AlPGeS [P3m1] by DFT-LDA -> atomic volume 21.1 Å³ per atom
YScAlN₃ [C2/m] by r2SCAN meta-GGA -> E_form -1.67 eV per atom